Ca3LaAu2 [Pmc2_1]
functional: DFT-r2SCAN
Ca 3d PDOS at EF (states/eV/Ca atom): 0.41
La 5d PDOS at EF (states/eV/La atom): 1.24
La 4f PDOS at EF (states/eV/La atom): 0.13
Au 5d PDOS at EF (states/eV/Au atom): 0.039

CeZnSn [P6_3/mmc]
functional: DFT-r2SCAN
Ce 5d PDOS at EF (states/eV/Ce atom): 0.19
Ce 4f PDOS at EF (states/eV/Ce atom): 0.087
Zn 3d PDOS at EF (states/eV/Zn atom): 0.003
Sn 5s PDOS at EF (states/eV/Sn atom): 0.002
Sn 5p PDOS at EF (states/eV/Sn atom): 0.037